First-principles data

LDA gives the (001) surface plane of NiScMg (space group Cmcm, No. 63) (film 9.4 angstroms in thickness) a work function of 3.7 eV.

r²SCAN gives the (110) surface plane of PdAsO$_{4}$ (space group I4$_{1}$md, No. 109) (film 9.2 angstroms in thickness) a work function of 7.4 eV.